First-principles data

MgZnS₂ (P-4m2), Li(Zn) defect / r2SCAN with HSE06 band edges (remark: further charges may be stable) / (1-/0) level relative to the valence band maximum 0.83 eV / (1-/0) level's depth below the conduction band minimum 2.97 eV